Q: What does transition-state theory on rev-vdW-DF2//r2SCAN+rVV10 give for the reaction [C6H4N3]* + MoO2Cl2 → Cl* + [C6H4N3]MoO2Cl at a full inhibitor layer of benzotriazole (bound by benzotriazole + OH* → C6H4N3* + H2O; 2.1 per nm²) on amorphous SiO2 with 4.1 OH per nm² (1.45 nm² cell, gas at 10 Pa) (remark: not checked against measurements; an unconfirmed saddle; one patch of a glass that a learned potential made; the slab has a lower form; with estimated vibrations)?
A: The log10 of the rate constant of the reaction from the adsorbed state in s⁻¹ (400 °C) is 2.3.